compound & space group & method & result \\
\hline
Y2Rh3GaSi4 & P-4m2 & DFT-r2SCAN & principal EFG component Vzz at the Y site 4.42 ×10²¹ V/m²; (Vxx − Vyy)/Vzz at the Y site 0.32; principal EFG component Vzz at the Ga site -3.51 ×10²¹ V/m²; (Vxx − Vyy)/Vzz at the Ga site 0.00; abs(CQ) for Ga 14.5 MHz; highest nuclear quadrupole resonance frequency of gallium 7.26 MHz \\
Er6MnBi2 & P-62m, No. 189 & r²SCAN+rVV10 & principal EFG component Vzz at the Mn site 0.14 ×10²¹ V/m²; (Vxx − Vyy)/Vzz at the Mn site 0.00; abs(CQ) for Mn 1.11 MHz; highest nuclear quadrupole resonance frequency of manganese 0.334 MHz; principal EFG component Vzz at the Bi site 1.25 ×10²¹ V/m²; (Vxx − Vyy)/Vzz at the Bi site 0.00 \\
AmOI & P4/nmm & r²SCAN+rVV10 & principal EFG component Vzz at the O site -1.17 ×10²¹ V/m²; (Vxx − Vyy)/Vzz at the O site 0.00; abs(CQ) for O 0.722 MHz; highest nuclear quadrupole resonance frequency of oxygen 0.217 MHz; principal EFG component Vzz at the I site -4.80 ×10²¹ V/m²; (Vxx − Vyy)/Vzz at the I site 0.00 \\
Sr2Cu2US5 & C2/m, No. 12 & DFT-r2SCAN & principal EFG component Vzz at the Sr site 4.00 ×10²¹ V/m²; (Vxx − Vyy)/Vzz at the Sr site 0.12; abs(CQ) for Sr 29.5 MHz; highest nuclear quadrupole resonance frequency of strontium 4.91 MHz; principal EFG component Vzz at the Cu site 2.23 ×10²¹ V/m²; (Vxx − Vyy)/Vzz at the Cu site 0.42 \\